{"formula": "europium copper hydride (Eu₂CuH₆)", "sg": "I4/mmm", "xc": "r²SCAN", "magnetic moment per atom [μB per atom]": 0.00}
{"formula": "Rb2LiYI6", "sg": "Fm-3m", "case": "(111) surface", "xc": "r²SCAN", "VBM depth below vacuum [eV]": 5.88}
{"formula": "zinc tin sulfide (Zn₂SnS₄)", "sg": "I4̄", "xc": "r2SCAN+rVV10", "elastic shear modulus [GPa]": 27, "Young's modulus E [GPa]": 68}
{"formula": "V-Cu-Al compound VCuAl₂", "sg": "P4/mmm", "case": "(1 1 1) facet", "xc": "r²SCAN", "electron work function [eV]": 4.57}
{"formula": "(1 0 0) GeNiO₆Te surface", "sg": "P4₂nm", "xc": "r2SCAN+U", "surface formation energy [J/m2]": 1.30}
{"formula": "yttrium zinc silicide (Y₂Zn₅Si)", "sg": "P2₁/m", "xc": "r2SCAN+rVV10", "magnetic moment per atom [μB per atom]": 0.00}
{"formula": "Y-Nb-Pd-Bi compound Y₈NbPd₇Bi₈", "sg": "F4̄3m", "case": "(1 0 0) facet", "xc": "r²SCAN", "surface formation energy [J/m2]": 1.01}
{"formula": "strontium tantalum molybdenum oxide (Sr₂TaMoO₆)", "sg": "I4/m", "xc": "r2SCAN+rVV10", "calculated density [g/cc]": 7.05, "E_hull (compound itself excluded from the hull) [meV per atom]": 9, "atomisation energy per atom [eV per atom]": 6.57}